Simulation summary

r²SCAN predicts that a (100)-oriented AlCoBeO₄ surface (P4₁22, #91) (nonmagnetic calculation) (remark: may be polar) has a surface energy of 2.6 J/m^2.
r2SCAN+rVV10 predicts that CsBiTe2 (P-3m1) has a shear modulus of elasticity of 15 GPa and an elastic modulus (E) of 38 GPa.